DFT results

| Compound | Symmetry | System | Functional | Incompressibility [GPa] |
|---|---|---|---|---|
| SnGe7 | P-43m | - | r²SCAN | 65 |
| ZnCd3Se4 | P-43m | - | WC | 58 |
| Cu2GaAlO4 | No. 10 | - | MACE-MPA-0 (machine-learned potential) | 148 |
| zinc blende SiGe | No. 216 | - | GGA-PBEsol | 81 |
| La4Se3S | No. 221 | at the lattice parameters of Lu4Se3S | GGA-PBE | 191 |
| CdI2-type MgBr2 | - | - | PBE+D3(BJ) | 20 |
| CsKF2 | P4/mmm | - | PET-MAD-S 1.6 (machine-learned potential) | 25 |
| Mg3ZnO4 | No. 65 | - | GGA-PBE | 156 |
| YSc5N6 | No. 10 | - | PET-OMAD-S (machine-learned potential) | 194 |
| Ag5Pd3 | No. 139 | - | EAM (force field) | 131 |
| In2Ga3AlN6 | No. 8 | - | GFN1-xTB (tight binding) | 91 |
| FeCu2PtNi4 | P4mm | - | MACE-MPA-0 (machine-learned potential) | 189 |